Simulation summary

[r2SCAN+rVV10] otherwise H-saturated Si(001)(2×1), reaction BH3(g) → BH2* + H* (dissociative adsorption) at the two atoms of one dimer (bare Si and bare Si), 2.36 nm² cell (remark: the saddle covers only a later part of the step): transition-state interatomic distance of the B–Si bond made in the reaction = 1.98 angstrom, transition-state interatomic distance of the H–Si bond made in the reaction = 1.53 angstrom, transition-state interatomic distance of the B–H bond broken in the reaction = 1.87 angstrom, lower limit of the transition-state imaginary frequency = 306 cm-1
[r2SCAN+rVV10] H-terminated Si(001)-(2×1) with a subsurface P neighbour (one atom, just below the reaction site), reaction BH3(g) + H* → BH2* + H2(g) (exchange with a surface group; the two bonds swap partners) at a surface Si atom, 2.36 nm² cell (remark: the saddle covers only a later part of the step): transition-state interatomic distance of the B–Si bond made in the reaction = 1.99 angstrom, R(H-H) in the transition-state geometry, new bond = 0.76 angstrom, transition-state interatomic distance of the B–H bond broken in the reaction = 2.01 angstrom, transition-state interatomic distance of the Si–H bond broken in the reaction = 3.02 angstrom, lower limit of the transition-state imaginary frequency = 434 cm-1
[r2SCAN+rVV10] clean Si(001)-2x1, one Sb in the nearest non-bonded like site of the top layer, reaction BH3(g) → BH2* + H* (dissociative adsorption) at the two atoms of one dimer (bare Si and bare Si), 2.36 nm² cell: transition-state interatomic distance of the B–Si bond made in the reaction = 1.97 angstrom, transition-state interatomic distance of the H–Si bond made in the reaction = 1.53 angstrom, transition-state interatomic distance of the B–H bond broken in the reaction = 1.90 angstrom, lower limit of the transition-state imaginary frequency = 297 cm-1